Computed values

NdBi (Fm3̄m)
functional: r2SCAN+rVV10
states at the Fermi level per eV per atom of its element (Nd 5d): 0.14
states at the Fermi level per eV per atom of its element (Bi 6s): 0.00
states at the Fermi level per eV per atom of its element (Bi 6p): 0.096

Sc₃Co₂ (C2/m)
functional: r²SCAN
volume: 18.1 Å³ per atom

NaCuZrSe3 (Pnma)
functional: r²SCAN
field gradient Vzz (Na): 0.45 ×10²¹ V/m²
field gradient's asymmetry (Na): 0.01
quadrupole coupling size (Na): 1.13 MHz
highest NQR line (Na): 0.564 MHz
field gradient Vzz (Cu): 2.03 ×10²¹ V/m²
field gradient's asymmetry (Cu): 0.20

C₄H₆N₇NaO₂ (P2₁/c)
functional: r2SCAN+rVV10
elastic constant (C11): 62.7 GPa
elastic constant (C12): 10.6 GPa
elastic constant (C13): 12.4 GPa
elastic constant (C22): 25.2 GPa
elastic constant (C23): 18.2 GPa
elastic constant (C33): 51.2 GPa

Mg2RhPd (Fm-3m)
functional: r²SCAN
interband ε2 (3 eV): 9.7
interband ε2 (5 eV): 5.2

Cs₄AgI₃ (Cmmm)
functional: r2SCAN+rVV10
volume: 55.6 Å³ per atom

CrB-type YbSi
functional: r²SCAN
absorption of a small sphere in water (400 to 700 nm): 14 μm²/μm³
absorption of a small sphere in water (700 to 1350 nm): 9.0 μm²/μm³

BiCmO₃ (C2/m)
functional: HSE
calculated band gap: 2.94 eV

La₂Ir₅B₄ (Fmmm)
functional: r²SCAN
quadrupole coupling size (B): 0.670 MHz
highest NQR line (B): 0.357 MHz

Y₅NiGa₂ (Pbam)
functional: r²SCAN
electrons per atom (filled shells, Y 4d): 2.0
band centre from the Fermi level (filled shells, Y 4d): -1.51 eV
electrons per atom (filled shells, Ni 3d): 8.9
band centre from the Fermi level (filled shells, Ni 3d): -2.16 eV
electrons per atom (filled shells, Ga 4s): 1.2
band centre from the Fermi level (filled shells, Ga 4s): -6.08 eV

LiAu₆In (P6̄m2)
functional: r²SCAN
colour CIELAB (L*): 89
colour CIELAB (a*): 0.00
colour CIELAB (b*): 18
colour CIELAB (C*): 18

NaSb(PO₄)₂ (C2/m)
functional: r2SCAN shifted to the HSE06 gap
refractive index at 589 nm (at 31° from a): 1.63
refractive index at 589 nm (along b): 1.64
refractive index at 589 nm (at 31° from c): 1.70